Calculations on HfNb6C (space group I4/mmm) with r²SCAN+rVV10 yield a total magnetic moment per atom of 0.00 μB per atom. With r²SCAN+rVV10, we obtain for rock-salt CaO (space group Fm-3m) a total magnetic moment per atom of 0.00 μB per atom. With r2SCAN, we obtain for ordered Ba0.5Ca0.5HfO3 (space group No. 121) a total magnetic moment per atom of 0.00 μB per atom. Calculations on BaHgOSe (space group No. 186) with r²SCAN+rVV10 yield a total magnetic moment per atom of 0.00 μB per atom. With r2SCAN, we obtain for NaTaTeO6 (space group No. 4) a total magnetic moment per atom of 0.00 μB per atom. Calculations on Ta3CoB2 (space group Amm2) with r2SCAN yield a total magnetic moment per atom of 0.00 μB per atom. Calculations on Y2Pd2In (space group No. 127) with PBE yield a total magnetic moment per atom of 0.00 μB per atom. With r²SCAN+rVV10, we obtain for Zn(OH)2·H2O (space group No. 43) a total magnetic moment per atom of 0.00 μB per atom. Calculations on Bi2HgTe4 (space group P-3m1) with r²SCAN+rVV10 yield a total magnetic moment per atom of 0.00 μB per atom. Calculations on CsCdSb (space group No. 187) with r²SCAN+rVV10 yield a total magnetic moment per atom of 0.00 μB per atom. With r2SCAN, we obtain for KTlI2 (space group No. 166) a total magnetic moment per atom of 0.00 μB per atom. With r2SCAN, we obtain for AlF3 (space group No. 190) a total magnetic moment per atom of 0.00 μB per atom.